YZnAl (P63/mmc), -3.6% biaxial strain in the (0001) plane, other dimensions held by SG4 (remark: doubtful: the average over energy may be far from the value at the Fermi level itself, and can even change the other way) → density of states within about 0.2 eV of the Fermi level 0.564 states/eV per atom
Ga2TeSe (Ima2), +3% biaxial strain in the (001) plane by DFT-PBEsol → energy relative to the unstrained cell 8.441 meV/atom, mean in-plane stress, positive in tension 1.795 GPa